OH-terminated α-cristobalite SiO2(101) with 4.9 single Si-OH groups per nm², band of the bend of CH bonded to two C and Ru (mixed with the C-C stretch of CH bonded to two C and Ru; the 3rd highest in wavenumber of 6 such; 2 modes per cell) at the reacting site before the step O-Ru(C5H5)(CO)2* + H2O → O-Ru(OH)(CO)2* + CpH (earlier: RuCpEt(CO)2 binds at O-H and loses Et as C2H6), 1.6 nm² cell | rev-vdW-DF2 (remark: not checked against measurements) | IR intensity per cell with the field normal to the surface 0.6 km/mol